Computed values

[r²SCAN with HSE06 band edges + a polaron self-interaction correction] HfZrO4 (space group P-1), Ga on Zr's site, an ordered alloy (remark: a charge may not be stable; this method missed its lab check on levels): zero phonon line (electron capture at charge 0) = 4.33 eV, relaxation energy (electron capture at charge 0) = 1.24 eV, mean phonon energy (electron capture at charge 0) = 47 meV, lower bound on the Huang Rhys factor (electron capture at charge 0) = 26.1, classical barrier to nonradiative capture (electron capture at charge 0) = 1.94 eV, emission width at 300 K (electron capture at charge 0) = 0.67 eV
[transition-state theory on r²SCAN+rVV10] hydroxylated w-ZnO(0001) with 5.6 bridging OH nm⁻², (dimethylamino)trimethylsilane adsorbed, surface cell area 1.08 nm² (remark: not checked against measurements; includes a rearrangement of the surface; the polar slab has an unscreened field): Arrhenius activation energy of molecular desorption (250 °C) = 0.89 eV, log10 of the prefactor of molecular desorption in s⁻¹ (250 °C) = 19.0, log10 of the rate constant of molecular desorption in s⁻¹ (150 °C) = 8.4, log10 of the rate constant of molecular desorption in s⁻¹ (250 °C) = 10.4, log10 of the rate constant of molecular desorption in s⁻¹ (350 °C) = 11.8, log10 of the rate constant of molecular desorption in s⁻¹ (450 °C) = 12.8
[r²SCAN with HSE06 band edges] hexagonal La2O3 (space group P-3m1), Gd on La's site (remark: r2SCAN misplaces the host's 4f levels; the carriers may be the host's own; a charge may not be stable; the host's gap may be too narrow; the carriers probably lie mostly on the host's atoms): transition level above valence band (+2/0) = 0.78 eV, transition level below conduction band (+2/0) = 4.51 eV
[r²SCAN on r²SCAN+rVV10 geometries] clean TiN(100) surface, surface N atom (bonded to 5 Ti, and to Al of the adsorbate; 0.2 Å above the adsorbate-free surface's top heavy atom) beside intact adsorbed AlCl3, at a coverage of 0.86/nm²: Bader charge of N (ground state) = -2.05 e, Bader charge of N (with the core hole, counting its charge) = -1.65 e
[harmonic transition-state theory on optB88-vdW//rev-vdW-DF2] decomposition of adsorbed Al(CH₃)₃ to adsorbed Al(CH₃)₂ and adsorbed CH₃ on Al/Rh-terminated RhAl(110) (remark: the same calculation in rev-vdW-DF2 missed its lab check on barriers): log10 of the forward rate constant in s⁻¹ (200 °C) = 12.8, log10 of the forward rate constant in s⁻¹ (300 °C) = 12.8, log10 of the forward rate constant in s⁻¹ (400 °C) = 12.8, log10 of the backward rate constant in s⁻¹ (300 °C, per site at unit coverages) = 12.7, log10 of the reaction probability per collision from the gas (300 °C) = 0.0
[ωB97M-V//ωB97X-D3(BJ)] gaseous Pt(CH3C(O)CHC(CH2)O)(acac), acac: acetylacetonate: ground-state spin multiplicity = 2
[r²SCAN] diamond cubic Si (space group Fd-3m), Sc on Si's site, in its lowest form at each charge: transition level above valence band (+1/0) = 0.06 eV, pressure coefficient of the transition level's height above the valence band (+1/0) = 49 meV/GPa, pressure coefficient of the transition level's depth below the conduction band (+1/0) = -66 meV/GPa
[HISS] 4H-SiC (space group P63mc), Ag on Si's site, on the hexagonal site of Si, net spin 3 μB at charge 0 and 2 μB at charge -1 (remark: the spin is unsure; this method missed its lab check): transition level above valence band (0/-1) = 1.79 eV, transition level below conduction band (0/-1) = 1.89 eV
[PBE0-D3(BJ)] gas-phase reaction Nb(NtBu)(NEt2)3 → Nb(NtBu)H(NEt2)2 + EtN=CHMe (remark: not checked against measurements; the saddle lies below the separated products): activation enthalpy at 298 K (one step) = 168.1 kJ/mol, activation entropy at 298 K and 1 bar (one step) = -19 J/(mol K)
[ωB97M-V/SMD//B3LYP-D4] second transition state in the aqueous cleavage of the Ge-H bond of Ge(GeH3)2F-H (a cluster model of germanium) by water, 3 further explicit waters, in pure water, associative path; at this point: Ge-H breaks and 4 H transfers: Ge-H Wiberg bond order (bond to the leaving group) = 0.44, intrinsic atomic orbital charge on the central Ge = 0.81 e, intrinsic atomic orbital charge on the leaving H = -0.27 e
[HSE06] H interstitial near the interfaces of a Hf₀.₅Zr₀.₅O₂/SiO₂/Si(001) gate stack, 2.8 Å into the amorphous SiO2 from interface 3, the second interface of SiO2 with Hf0.5Zr0.5O2, bonded to 1 O at charge +1, bonded to 1 Si at charge -1 (remark: one site in one model; shallow levels aren't counted; includes a wider rearrangement of the stack): stable charge with the Fermi level at the VBM of Si = 1 e, stable charge with the Fermi level at the CBM of Si = -1 e
[a collision-limit estimate on r²SCAN-D4//PBE0-D3(BJ) with Lindemann falloff] gas-phase reaction MoO2(acac)2 → MoO(acac)2 + O, acac: acetylacetonate (remark: not checked against measurements; a ground state's spin is unsure; the products need a change of spin): log10 of an upper bound on the rate constant in s⁻¹ (300 °C, in 100 Pa of N2) = -35.6
[ωB97M-V/SMD//B3LYP-D4] second transition state in the aqueous cleavage of the Si-N bond of SiF3-N(SiH3)2 (a cluster model of silicon nitride) by HO2⁻ (keeping its O-O bond), 3 further explicit waters, etchant at 1 mol/L, associative path; at this point: Si-O forms: Si-N Wiberg bond order (bond to the leaving group) = 0.68, intrinsic atomic orbital charge on the central Si = 1.93 e, intrinsic atomic orbital charge on the leaving N = -1.32 e, Si-O Wiberg bond order (forming bond) = 0.08
[r²SCAN] antipolar orthorhombic (Pbca) HfO2 with Ce on 3.12% of the cation sites, stress-free, one quasi-random Hf31CeO64 cell (remark: not checked against measurements): calculated band gap (counting any defect levels) = 2.5 eV
[rev-vdW-DF2] AlMe2Cl adsorbate on pristine NiAl(110), not dissociated, surface concentration 1.08E14 cm-2 (remark: the same calculation in r2SCAN+rVV10 missed its lab check; counts from the monomer, though the vapour can be largely dimers): adsorption energy (negative if bound) = -1.15 eV
[HSE06] Cu2O (space group Pn-3m), Ga on Cu's site: distance from the Ga atom to its nearest neighbour, O (charge +1) = 1.89 Å, displacement of the Ga atom from the lattice site (charge +1) = 0.70 Å, distance from the Ga atom to its nearest neighbour, O (charge 0) = 2.01 Å, displacement of the Ga atom from the lattice site (charge 0) = 0.65 Å
[RPBE] the bcc Mo(110) / 4 atomic planes of bcc Ta(110) / bcc W(110) junction, listed from the bottom up, strained by up to 2.7%, close-packed rows parallel (remark: the same calculation in r2SCAN missed its lab check; an idealized interface): work of adhesion (between the lower Mo and the Ta) = 5.24 J/m², work of adhesion (between the Ta and the upper W) = 5.65 J/m²
[r²SCAN] α-quartz SiO2 (space group P3221), C on Si's site, charge 0, C2 symmetry, local vibrational mode: the 2nd highest of 6, in a phonon gap: angle of the motion from the c axis (for the defect's C) = 89 degrees
[LAK on r²SCAN geometries] non-crystalline Ga-Zn oxide of metal composition Ga:Zn = 1:1, O atom (of a hydroxyl; neighbours Ga at 1.90 Å (which has 3 O), Ga at 2.02 Å (5 O); H at 0.976 Å; 0.98 Å from the defect) at an O vacancy holding two H (charge +2; as one H on metal and a hydroxyl; the missing O was bonded to 2 Ga and 2 Zn; nearest metals Ga at 1.8 Å, Zn at 2.6 Å, Zn at 2.9 Å, Ga at 3.0 Å and Zn at 3.1 Å) (remark: such values missed their lab check; a learned potential made the glass): quadrupole coupling C_Q of ¹⁷O = 6.94 MHz, field-gradient asymmetry η = 0.78
[DD-PBE0 on HSE06 geometries] zinc-blende GaAs (space group #216), hydrogen interstitial (Hᵢ), charge state 0, total spin 1/2, approximate point group C3v (remark: this charge is never the stable one): net spin on all the As atoms = 0.55 electrons, net spin on all the Ga atoms = 0.32 electrons, net spin on all the H atoms = 0.13 electrons
[RPBE] sulfur impurity at the CSL Σ5 (210)[001] symmetric tilt boundary in fcc iridium, one segregated atom for every 0.83 nm² of boundary (remark: the same calculation in r2SCAN missed its lab check): segregation energy from a substitutional site in bulk Ir (negative if bound) (most stable site) = -1.79 eV
[unimolecular rate theory on ωB97M-V//PBE0-D3(BJ)] gaseous CH3CCH, 10 Pa in N₂ diluent (100 Pa) (remark: this method missed its lab check on main-group rates; faster routes may be missing): log10 of an upper bound on the total one-step unimolecular decomposition rate in s⁻¹ (100 °C) = -36.4, log10 of an upper bound on the total one-step unimolecular decomposition rate in s⁻¹ (200 °C) = -25.3, log10 of an upper bound on the total one-step unimolecular decomposition rate in s⁻¹ (300 °C) = -18.1, log10 of an upper bound on the total one-step unimolecular decomposition rate in s⁻¹ (400 °C) = -13.2
[r²SCAN+rVV10] β-Si₃N₄(0001) with 6.0 NH₂/nm² and 6.0 NH/nm², band of the symmetric C-H stretch of CH3 bonded to N (mixed with the C-H stretch of CH2 bonded to C and N; one mode per cell) at the reacting site after the step N-H* + Hf(NEtMe)4 → N-Hf(NEtMe)3* + HNEtMe, 1.5 nm² surface cell (remark: the product may have lower forms): mean length of the stretching bonds = 1.103 Å, Cartesian force constant between the bond's two atoms (along the bond) = 26.8 eV/Å², share of the named motion in the band = 78 %
[r²SCAN+rVV10] hydroxylated tetragonal SrTiO3(001), SrO-ended, with 3.3 OH that bridge two Sr and 3.3 lattice OH per nm², etch step *Sr + *OH + HF(g) + H2O(g) → *Sr-F + H2O(g) + H2O(g) (HF turning OH into H2O, with H2O as the proton's relay, with its F going to Sr), 1.21 nm² supercell (remark: not checked against measurements; the surface is metastable, as it has a lower form): co-adsorption energy of both molecules before reaction (negative if bound) = -1.67 eV, reaction energy (from the separated reactants to the separated products) = -0.80 eV, reaction energy (from the separated reactants to the adsorbed products, before desorption) = -2.53 eV, desorption energy of both gaseous products = 1.73 eV